Computed values

otherwise H-passivated 4H-SiC(0001) surface with bilayer-high steps, reaction SiH2(g) → SiH2* (addition to dangling bonds; the Si atom bridges the two sites) at two neighbouring atoms of a step's edge (bare C and bare C), 2.62 nm² simulation cell; r2SCAN+rVV10; final-state Si–C bond length (shorter of the two bonds formed) 1.98 Å; product Si–C distance for the longer of the two bonds formed in the reaction 1.98 Å